Simulation summary

[r2SCAN+rVV10] freestanding (111)-oriented cubic Fm-3m ZrO2 thin film with a thickness of 3 cation layers, pristine surface, fixed symmetry (remark: not checked against measurements; keeps its phase only while its symmetry is held; the k-mesh can miss a band edge): ionisation energy (mean of both faces) = 7.20 eV, electron affinity (mean of both faces) = 3.04 eV, computed band gap (counting any surface states) = 4.16 eV
[one-shot HSE06 on r2SCAN+rVV10 orbitals and geometries] freestanding (211)-oriented antipolar Pbca HfO2 thin film with a thickness of 4 cation layers, indexing cell: 10.0 × 5.2 × 5.0 Å, adsorbates: none (remark: this method missed its lab check; the k-mesh can miss a band edge): ionisation energy (from the bulk band edge, mean of both faces) = 8.36 eV
[r2SCAN+rVV10] freestanding Hf0.5Zr0.5O2 membrane with (111) faces and 5 cation layers, derived from the monoclinic P21/c polymorph, 3 HCl adsorbed on each side of the slab per 49 Å² cell, alternating Hf and Zr cation planes (remark: the same calculation in HSE06 missed its lab check; sensitive to the arrangement of H; the k-mesh can miss a band edge): ionisation energy (from the bulk band edge, face with the higher vacuum level) = 9.09 eV, ionisation energy (from the bulk band edge, face with the lower vacuum level) = 8.24 eV